First-principles data

When the point defect He(i) in Ag4Zn3Al2 (#2) is calculated with DFT (r2SCAN) (remark: with the framework broken), the binding energy (BE) of one additional He atom is -2.92 eV.
We ran DFT (r2SCAN) on interstitial He in Ni6SiB2 (Immm) and found that its binding energy (BE) of one additional He atom is -4.06 eV, its effective volume of one added helium atom is 8.1 Å³ and its ΔM_tot of the cell on adding one He atom is 0.00 μ_B.
We ran DFT (r2SCAN) on interstitial He in Zr2Ni3Si4 (Cmce) and found that its binding energy (BE) of one additional He atom is -3.69 eV, its effective volume of one added helium atom is 8.0 Å³ and its ΔM_tot of the cell on adding one He atom is 0.00 μ_B.
When the point defect He(i) in LaCuSn (#194) is calculated with DFT (r2SCAN), the binding energy (BE) of one additional He atom is -1.16 eV, the effective volume of one added helium atom is -1.1 Å³ and the ΔM_tot of the cell on adding one He atom is 0.00 μ_B.
When the point defect He(i) in Zr3GeN2 (#194) is calculated with DFT (r2SCAN), the binding energy (BE) of one additional He atom is -2.95 eV, the effective volume of one added helium atom is 6.2 Å³ and the ΔM_tot of the cell on adding one He atom is 0.00 μ_B.
We ran DFT (r2SCAN) on interstitial He in TaPd5Au2 (I4/mmm) and found that its binding energy (BE) of one additional He atom is -3.30 eV, its effective volume of one added helium atom is 12.3 Å³ and its ΔM_tot of the cell on adding one He atom is 0.00 μ_B.
We ran DFT (r2SCAN) on the point defect He(i) in HfNb5C6 (#12) and found that its binding energy (BE) of one additional He atom is -5.32 eV, its effective volume of one added helium atom is 6.0 Å³ and its ΔM_tot of the cell on adding one He atom is 0.00 μ_B.
We ran DFT (r2SCAN) on interstitial He in TiPt6Ga (P4/mmm) and found that its binding energy (BE) of one additional He atom is -4.00 eV, its effective volume of one added helium atom is 10.6 Å³ and its ΔM_tot of the cell on adding one He atom is 0.00 μ_B.
We ran r2SCAN+rVV10 on the point defect He(i) in Mg4Te3S (#25) and found that its binding energy (BE) of one additional He atom is -0.35 eV, its effective volume of one added helium atom is 3.7 Å³ and its ΔM_tot of the cell on adding one He atom is 0.00 μ_B.
We ran DFT (r2SCAN) on interstitial He in VP2 (C2/m) (remark: in a cell of 18 atoms) and found that its binding energy (BE) of one additional He atom is -3.15 eV and its effective volume of one added helium atom is 7.1 Å³.
We ran DFT (r2SCAN) on interstitial He in Fe7Co (Im-3m) and found that its binding energy (BE) of one additional He atom is -4.31 eV, its effective volume of one added helium atom is 5.5 Å³ and its ΔM_tot of the cell on adding one He atom is 0.21 μ_B.
When the point defect He(i) in pyrochlore yttrium dititanate is calculated with SCAN (remark: in a cell of 22 atoms), the binding energy (BE) of one additional He atom is -1.26 eV and the effective volume of one added helium atom is 3.2 Å³.